Au3AgBi2In2 in Pmmm by HISS -> cell volume per atom 22.2 A^3/atom
Sc3RhCo2(101) surface in P4/mmm, 11.8 Å film by HSE06 -> electron spin polarization in an energy window around E_F 27.52 %, highest spin moment of any atom 1.626 μB
Ti2Ge(001) surface in P4/nmm, 14.2 Å film by HSE06 -> average DOS within approximately ±0.2 eV of the Fermi level 0.492 states/eV per atom
Ge3Si3C4 in Imm2, In substitutional on Ge (In_Ge) (site 1 of 3), 1 in 15 by r2SCAN+rVV10+SOC -> average DOS within approximately ±0.4 eV of the Fermi level 0.111 states/eV per atom
Cu2AlGaSeTe3 in Cm by sX-LDA -> calculated bandgap energy 0.58 eV
Ag3Zn6GaB2O12 in I222 by GAM (remark: doubtful: it includes the strain energy of another functional's geometry) -> ΔE_f -1.20 eV atom⁻¹
Zr5Ru(110) surface in P4/mmm, 6.9 Å film by PBEsol -> average DOS within approximately ±0.2 eV of the Fermi level 1.232 states/eV per atom
Hf3ZrSb2As2 in P3m1, neutral Sb-on-As antisite (next to 6 Hf), 32-atom cell, from the pure elements by HSE06 (remark: doubtful: it includes the strain energy of another functional's geometry) -> defect formation energy 1.56 eV
BiSO3F in P2_1/m by HSE12+SOC -> calculated bandgap energy 3.72 eV
Ca2MgCu4 in I4/mcm by PBEsol -> cell volume per atom 20.0 A^3/atom
InSn(001) surface in Pmmn, 6.7 Å film by rev-vdW-DF2 (remark: doubtful) -> work function Φ 4.39 eV
In8Sn(110) surface in I4/mmm, 20.4 Å film by LDA -> work function Φ 4.20 eV